Calculated properties

Formula & Space group & Case & Theory & Remark & E$_{form}$ [eV per atom] & measured \\
\hline
W$_{4}$S$_{4}$Se$_{3}$Te & Pm, monoclinic & - & rev-vdW-DF2 & - & -0.68 & - \\
Li$_{4}$Ag$_{2}$BiSb & P-4m2, tetragonal & 1 + 1 superlattice & r2SCAN & - & -0.44 & - \\
Zr$_{2}$CSe MAX phase & - & - & LDA & - & -1.36 & - \\
indium(II) sulfide & - & ultrathin sheet & LDA & doubtful: it includes the strain energy of another functional's geometry & -0.56 & - \\
Pt$_{2}$Pd$_{3}$ & Immm, orthorhombic & - & PBE & - & -0.02 & - \\
Ta2AsP & Imm2 & - & SevenNet-0 (machine-learned potential) & - & -0.68 & - \\
Cs2Sn2IBrCl4 & P4/mmm & 1 + 1 superlattice & PBE & - & -1.39 & - \\
MgZnSi2O6 & P2/m & 2 + 2 superlattice & SevenNet-l3i5 (machine-learned potential) & - & -2.30 & - \\
Ta2N & R-3m & - & r2SCAN+rVV10 & - & -0.90 & Ta2N (hexagonal L'3, P63/mmc): formation enthalpy = -64.7 kcal/mol (298 K) \\
In$_{2}$Ga$_{2}$Sb$_{3}$As & Cm, monoclinic & 1 + 1 superlattice & MACE-MPA-0+D3(BJ) (machine-learned potential) & - & -0.11 & - \\
HfZrN$_{2}$ & P-6m2, hexagonal & - & PBE & - & -1.71 & - \\
HfTiPdZn & P4mm, tetragonal & 3 + 3 superlattice & MACE-MPA-0 (machine-learned potential) & - & -0.37 & - \\
NaLiTaNbO$_{6}$ & R3, rhombohedral & 1 + 1 superlattice & MACE-MPA-0+D3(BJ) (machine-learned potential) & - & -2.75 & - \\
Ta$_{3}$Nb$_{3}$C$_{2}$N$_{4}$ & Pmm2, orthorhombic & 2 + 2 superlattice & PET-OMat-S (machine-learned potential) & - & -0.91 & - \\
trigonal ordered CdTe0.25S0.25Se0.5 & No. 156 & 1/1 SL & PBEsol & - & -0.51 & - \\
CrMoNi$_{6}$ & P2$_{1}$/m, monoclinic & 2 + 2 superlattice & MACE-MPA-0 (machine-learned potential) & not the ground state & -0.05 & - \\
Y$_{2}$TaNbO$_{8}$ & P2, monoclinic & 1 + 1 superlattice & MACE-MPA-0 (machine-learned potential) & - & -3.35 & - \\
NbMo$_{3}$ & P4/mmm, tetragonal & - & PBE & - & -0.08 & - \\
Ti$_{2}$Cr$_{2}$CN$_{3}$ & Cmmm, orthorhombic & 1 + 1 superlattice & LDA & doubtful: it includes the strain energy of another functional's geometry & -1.17 & - \\
SnPbCSi & Pm, monoclinic & 2 + 2 superlattice & r2SCAN+D3(BJ) & doubtful: it includes the strain energy of another functional's geometry & 0.87 & - \\
tantalum(IV) sulfide & - & ultrathin sheet & r2SCAN & doubtful: it includes the strain energy of another functional's geometry & -1.21 & - \\
InBSb$_{2}$ & P-4m2, tetragonal & - & RPBE & doubtful: it includes the strain energy of another functional's geometry & 0.41 & - \\
LaScTa2O8 & I-4, no. 82 & - & revPBE & doubtful: it includes the strain energy of another functional's geometry & -2.91 & - \\
HfZrS$_{2}$Te$_{2}$ & Pm, monoclinic & - & PBE+D3(BJ) & - & -1.26 & - \\